Calculated properties

1. Cs2CdTiSe4 in C2/c: r2SCAN with independent particles and HSE06's gap electronic permittivity by independent particles 4.90, spread of the onset of absorption between polarisations 0.15 eV, limiting solar efficiency of a film 500 nm thick 9.9 %, absorption coefficient at 589 nm 0.00 per μm
2. Li3CuTiSe4 in P-42m, temperature: 600, doping: 21: a constant relaxation time in r2SCAN with spin-orbit coupling Seebeck coefficient with 10²¹ electrons per cm³ at 600 K from the bands alone -124 μV/K, Seebeck coefficient with 10²¹ holes per cm³ at 600 K from the bands alone 133 μV/K